Computed values

| formula | symmetry | case | functional | remark | result |
|---|---|---|---|---|---|
| osmium tetrachloride | Cmmm, orthorhombic | Bi replacing Os (Bi_Os), 1 in every 6 substituted | rVV10 | - | M_tot per cell 3 μB; largest local magnetic moment (spin contribution) 1.285 μB |
| Zn2HgCd3S6 | P3m1, trigonal | N replacing S (N_S) (site 5 of 6), 1 in every 18 substituted | HSE06 | doubtful | M_tot per cell 0.000 μB; largest local magnetic moment (spin contribution) 0.000 μB |
| Cs2SnHgBr6 | Fm-3m | neutral Sn interstitial, 40-atom cell | HSE06+SOC | doubtful | M_tot per cell 1.991 μB |
| Si2CN4 | Pc, monoclinic | Mg replacing Si (Mg_Si), 1 in every 8 substituted | LDA | - | M_tot per cell 1.973 μB; largest local magnetic moment (spin contribution) 0.120 μB |
| ScZrTaO6 | P42nm | neutral Ta vacancy, 36-atom cell | r2SCAN | - | M_tot per cell 5 μB; largest local magnetic moment (spin contribution) 1.111 μB |
| layered LiRhO2 | R-3m | Mg substituting for Li, 1 in 13 | PBEsol | doubtful: the moment doesn't fit the electron count, so bands are partly filled on this k-mesh | M_tot per cell 0.682 μB; largest local magnetic moment (spin contribution) 0.045 μB |
| potassium germanium chloride | P2_1/m, monoclinic | Ga replacing Ge (Ga_Ge), 1 in every 6 substituted | LDA | - | M_tot per cell 1 μB; largest local magnetic moment (spin contribution) 0.636 μB |
| WCs2O2F4 | C2/m, monoclinic | N replacing O (N_O), 1 in every 8 substituted | WC | - | M_tot per cell 1 μB; largest local magnetic moment (spin contribution) 0.821 μB |
| WMnAl2O8 | Cmmm, orthorhombic | Ga replacing Al (Ga_Al), 1 in every 4 substituted | r2SCAN+rVV10 | - | M_tot per cell 6 μB; largest local magnetic moment (spin contribution) 2.594 μB |
| Al6PAs3Sb2 | P3m1 | neutral Al vacancy (site 5 of 6), 48-atom cell | PBEsol | doubtful | M_tot per cell 0.323 μB; largest local magnetic moment (spin contribution) 0.022 μB |
| CsYMnBr6 | P312 | K substituting for Cs, 1 in 6 | r2SCAN | - | M_tot per cell 30 μB; largest local magnetic moment (spin contribution) 4.616 μB |
| monoclinic barium orthotitanate | - | Ga replacing Ti (Ga_Ti), 1 in every 4 substituted | r2SCAN | - | M_tot per cell 1 μB; largest local magnetic moment (spin contribution) 0.632 μB |
| TaMnBa4O8 | Cmmm, orthorhombic | neutral O monovacancy (V_O) (next to 1 Mn and 1 Ta), supercell of 28 atoms | r2SCAN | - | M_tot per cell 8 μB; largest local magnetic moment (spin contribution) 4.239 μB |
| Cd3ZnSe2Te2 | Pm | neutral Cd vacancy (site 3 of 3), 32-atom cell | r2SCAN | doubtful: the moment doesn't fit the electron count, so bands are partly filled on this k-mesh | M_tot per cell 1.022 μB; largest local magnetic moment (spin contribution) 0.153 μB |
| weberite GaNiNa2F7 | - | Cd replacing Na (Cd_Na) (site 1 of 2), 1 in every 8 substituted | PBEsol | not the ground state; doubtful: the moment doesn't fit the electron count, so bands are partly filled on this k-mesh | M_tot per cell 7.111 μB; largest local magnetic moment (spin contribution) 1.537 μB |
| Al4CdAs4Se | R3m, rhombohedral | Ge replacing As (Ge_As) (site 1 of 4), 1 in every 16 substituted | vdW-DF-cx | doubtful: the moment doesn't fit the electron count, so bands are partly filled on this k-mesh | M_tot per cell 0.553 μB; largest local magnetic moment (spin contribution) 0.119 μB |